First-principles data

| crystal | case | theory | remark | result |
|---|---|---|---|---|
| reaction of adsorbed cyclo[C(CH)CCCCHCH] with adsorbed O to adsorbed cyclo[C(C)CCCCHCH] and OH on Ru(10-15) | - | harmonic transition-state theory on rev-vdW-DF2 | this method missed its lab check on barriers | lg(k_f/s⁻¹) at 200 °C, site-normalised, unit coverages -2.8; lg(k_f/s⁻¹) at 300 °C, site-normalised, unit coverages 0.0; lg(k_f/s⁻¹) at 400 °C, site-normalised, unit coverages 2.0; log₁₀(k_−1/s⁻¹), reverse step, per site with θ = 1 for each reacting adsorbate, T = 300 °C 3.0 |
| CH3NC* → CH2NC* + H* on Mo(110) | - | harmonic transition-state theory on rev-vdW-DF2 | this method missed its lab check on barriers | log10 of the forward rate constant in s⁻¹ at 200 °C 4.0; log10 of the forward rate constant in s⁻¹ at 300 °C 5.5; log10 of the forward rate constant in s⁻¹ at 400 °C 6.6; log₁₀(k_−1/s⁻¹), reverse step, per site with θ = 1 for each reacting adsorbate, T = 300 °C 5.0 |
| the reaction PF3* → PF2* + F* on Al/Ir-terminated IrAl(110) | - | harmonic transition-state theory on optB88-vdW//rev-vdW-DF2 | the same calculation in rev-vdW-DF2 missed its lab check on barriers; no saddle, as the path falls straight to the products | log10 of the forward rate constant in s⁻¹ at 200 °C 11.0; log10 of the forward rate constant in s⁻¹ at 300 °C 11.3; log10 of the forward rate constant in s⁻¹ at 400 °C 11.5; log₁₀(k_−1/s⁻¹), reverse step, per site with θ = 1 for each reacting adsorbate, T = 300 °C 9.3; log10 of the reaction probability per gas-surface collision at 300 °C 0.0 |
| bond scission in Mo(NH3)(CO)2* to give Mo(CO)2* and NH3* on a β-Mo2N(001) slab terminated by Mo and N atoms | - | harmonic transition-state theory on r2SCAN+rVV10//rev-vdW-DF2 | the same calculation in rev-vdW-DF2 missed its lab check on barriers; the surface itself rearranges | log10 of the forward rate constant in s⁻¹ at 200 °C -0.5; log10 of the forward rate constant in s⁻¹ at 300 °C 2.1; log10 of the forward rate constant in s⁻¹ at 400 °C 3.9 |
| the reaction SiN* → N* + Si* on Al/Co-terminated CoAl(110) | - | harmonic transition-state theory on optB88-vdW//rev-vdW-DF2 | the same calculation in rev-vdW-DF2 missed its lab check on barriers | log10 of the forward rate constant in s⁻¹ at 200 °C 4.9; log10 of the forward rate constant in s⁻¹ at 300 °C 6.2; log10 of the forward rate constant in s⁻¹ at 400 °C 7.2; log₁₀(k_−1/s⁻¹), reverse step, per site with θ = 1 for each reacting adsorbate, T = 300 °C 6.0 |
| reaction Rh(CH3C(O)CHC(CH2)O)(acac)2* → Rh(acac)2* + CH3C(O)CHC(CH2)O* on Rh(111) | acac: acetylacetonate | harmonic transition-state theory on rev-vdW-DF2 | this method missed its lab check on barriers | log10 of the forward rate constant in s⁻¹ at 200 °C 4.5; log10 of the forward rate constant in s⁻¹ at 300 °C 6.2; log10 of the forward rate constant in s⁻¹ at 400 °C 7.5; log₁₀(k_−1/s⁻¹), reverse step, per site with θ = 1 for each reacting adsorbate, T = 300 °C 1.9 |
| dissociation of adsorbed cyclo[CH(SiH)CHCHCHCH] into adsorbed Cp and SiH on Si-terminated RhSi(011) (MnP structure, axes b < a < c) | - | harmonic transition-state theory on optB88-vdW//rev-vdW-DF2 | the same calculation in rev-vdW-DF2 missed its lab check on barriers | log10 of the forward rate constant in s⁻¹ at 200 °C 5.9; log10 of the forward rate constant in s⁻¹ at 300 °C 7.2; log10 of the forward rate constant in s⁻¹ at 400 °C 8.1; log₁₀(k_−1/s⁻¹), reverse step, per site with θ = 1 for each reacting adsorbate, T = 300 °C 9.6 |
| CH3N(CH2)CH2CH2N(CH3)CH3* → CH3N(CH3)CH2CH2NCH3* + CH2* on Ni/Si-terminated NiSi(111) | - | harmonic transition-state theory on rev-vdW-DF2 | this method missed its lab check on barriers | log10 of the forward rate constant in s⁻¹ at 200 °C 5.6; log10 of the forward rate constant in s⁻¹ at 300 °C 7.0; log10 of the forward rate constant in s⁻¹ at 400 °C 8.0; log₁₀(k_−1/s⁻¹), reverse step, per site with θ = 1 for each reacting adsorbate, T = 300 °C -2.5 |
| reaction cyclo[CH(SiCl)CHCHCHCH]* → cyclo[CH(Si)CHCHCHCH]* + Cl* on Mo/Si-terminated tetragonal MoSi2(110) | - | harmonic transition-state theory on RPBE//rev-vdW-DF2 | the saddle is mainly another motion than the bond's breaking | log10 of the forward rate constant in s⁻¹ at 200 °C 8.2; log10 of the forward rate constant in s⁻¹ at 300 °C 9.2; log10 of the forward rate constant in s⁻¹ at 400 °C 9.9; log₁₀(k_−1/s⁻¹), reverse step, per site with θ = 1 for each reacting adsorbate, T = 300 °C 7.7 |
| loss of one F atom from adsorbed Al(C2H5)2F to the surface, forming Al(C2H5)2* and F*, on Al-terminated Al3Ta(110) | - | harmonic transition-state theory on RPBE//rev-vdW-DF2 | - | log10 of the forward rate constant in s⁻¹ at 200 °C 6.4; log10 of the forward rate constant in s⁻¹ at 300 °C 7.5; log10 of the forward rate constant in s⁻¹ at 400 °C 8.3; log₁₀(k_−1/s⁻¹), reverse step, per site with θ = 1 for each reacting adsorbate, T = 300 °C 10.6; log10 of the reaction probability per gas-surface collision at 300 °C -5.7 |
| the reaction SiHF3* → SiHF2* + F* on Co/Si-terminated CoSi(100) | - | harmonic transition-state theory on RPBE//rev-vdW-DF2 | - | log10 of the forward rate constant in s⁻¹ at 200 °C 4.3; log10 of the forward rate constant in s⁻¹ at 300 °C 5.7; log10 of the forward rate constant in s⁻¹ at 400 °C 6.7; log₁₀(k_−1/s⁻¹), reverse step, per site with θ = 1 for each reacting adsorbate, T = 300 °C 9.4; log10 of the reaction probability per gas-surface collision at 300 °C -5.5 |
| the reaction H2* + O* → OH* + H* on Si-terminated tetragonal WSi2(112) | - | harmonic transition-state theory on r2SCAN+rVV10//rev-vdW-DF2 | the same calculation in rev-vdW-DF2 missed its lab check on barriers; the surface itself rearranges | lg(k_f/s⁻¹) at 200 °C, site-normalised, unit coverages 2.1; lg(k_f/s⁻¹) at 300 °C, site-normalised, unit coverages 3.3; lg(k_f/s⁻¹) at 400 °C, site-normalised, unit coverages 4.2; log₁₀(k_−1/s⁻¹), reverse step, per site with θ = 1 for each reacting adsorbate, T = 300 °C -2.4 |
| bond scission of adsorbed Al(CH3)3I that gives Al(CH3)2I* and CH3* on the Al-terminated (110) surface of Al3Ti | - | harmonic transition-state theory on rev-vdW-DF2 | this method missed its lab check on barriers; only an estimate, as no saddle converged | log10 of the forward rate constant in s⁻¹ at 200 °C 9.1; log10 of the forward rate constant in s⁻¹ at 300 °C 9.9; log10 of the forward rate constant in s⁻¹ at 400 °C 10.4 |
| reaction (Cp)* → cyclo[CCHCHCHCH]* + H* on Si-terminated C49-TiSi2(021) (axes a < c < b) | - | harmonic transition-state theory on r2SCAN+rVV10//rev-vdW-DF2 | the same calculation in rev-vdW-DF2 missed its lab check on barriers | log10 of the forward rate constant in s⁻¹ at 200 °C 4.7; log10 of the forward rate constant in s⁻¹ at 300 °C 6.2; log10 of the forward rate constant in s⁻¹ at 400 °C 7.3; log₁₀(k_−1/s⁻¹), reverse step, per site with θ = 1 for each reacting adsorbate, T = 300 °C 2.4 |
| the reaction CH3CH2O* → CH3CHO* + H* on Co(0001) | - | harmonic transition-state theory on optB88-vdW//rev-vdW-DF2 | the same calculation in rev-vdW-DF2 missed its lab check on barriers | log10 of the forward rate constant in s⁻¹ at 200 °C 4.3; log10 of the forward rate constant in s⁻¹ at 300 °C 5.8; log10 of the forward rate constant in s⁻¹ at 400 °C 6.9; log₁₀(k_−1/s⁻¹), reverse step, per site with θ = 1 for each reacting adsorbate, T = 300 °C 8.3 |
| surface reaction Ta(HI)NI* → TaNI* + HI* on the N termination of ε-phase TaN(10-11) | - | harmonic transition-state theory on optB88-vdW//rev-vdW-DF2 | the same calculation in rev-vdW-DF2 missed its lab check on barriers | log10 of the forward rate constant in s⁻¹ at 200 °C 7.9; log10 of the forward rate constant in s⁻¹ at 300 °C 8.6; log10 of the forward rate constant in s⁻¹ at 400 °C 9.1; log₁₀(k_−1/s⁻¹), reverse step, per site with θ = 1 for each reacting adsorbate, T = 300 °C 7.2 |